Simulation summary

Crystal, Space group, Case, Method, Remark, Result
TiVO4, P-421m, 2 + 2 superlattice, PBE+U, -, largest local spin magnetic moment μ_spin 0.997 μ_B
Ca4AsPO, I4mm, (1+1) SL, DFT (PBEsol), -, hole effective mass mh* harmonically averaged over directions 0.369 m0
InGaSeTe, -, "two-dimensional crystal, bilayer, 180° twist, Se on top of In", PBE+D3(BJ), doubtful, ionization potential 4.78 eV
Zn3Cd3S2Se2Te2, Pc, (2+2) SL, PET-OMat-S (machine-learned potential), -, B0 47 GPa
MoTe2, -, "two-dimensional crystal, parallel-stacked bilayer with Te in the hollow position", rev-vdW-DF2, doubtful, electron affinity (EA) 4.02 eV
ScGaN2, C2/m, -, DFT (PBEsol), -, crystal density 5.699 g/cc; mean nearest-neighbour (NN) spacing 2.133 Å; a 10.22 Å; b 3.087 Å; lattice parameter c 5.336 Å; interaxial angle β in the conventional cell 98.86 degrees
SrS2, I4/mmm, -, DFT (PBEsol), -, volume 25.2 A^3/atom
GaAlO3, Cm, -, DFT (PBEsol), -, a 12.07 Å; b 2.983 Å; lattice parameter c 5.723 Å; crystal density 4.806 g/cc; mean nearest-neighbour (NN) spacing 1.827 Å; interaxial angle β in the conventional cell 103.8 degrees
ZrHfTiPdSi4, Pm, (1+1) SL, DFT (PBEsol), -, crystal density 7.089 g/cc; mean nearest-neighbour (NN) spacing 2.521 Å; a 5.164 Å; b 3.761 Å; lattice parameter c 6.483 Å; interaxial angle β in the conventional cell 93.81 degrees
NaLiTi4O6, P-3m1, 1 + 1 superlattice, revPBE, "doubtful: the average over energy may be far from the value at the Fermi level itself, and can even change the other way", density of states within about 0.4 eV of the Fermi energy 0.348 states/eV per atom
MnFe3Pt2Co2, Amm2, -, DFT (PBEsol), -, density of states within about 0.4 eV of the Fermi energy 1.059 states/eV per atom; spin polarisation in the vicinity of the Fermi level -22.85 %; largest local spin magnetic moment μ_spin 3.182 μ_B
Pb2SeS, P4/mmm, 1 + 1 superlattice, DFT (PBE), -, crystal density 7.622 g/cc; mean nearest-neighbour (NN) spacing 3.057 Å; a 4.327 Å; lattice parameter c 6.114 Å; mean separation ⟨d⟩ between sulfur and its 6 closest neighbors 3.059 Å; mean separation ⟨d⟩ between selenium and its 6 closest neighbors 3.059 Å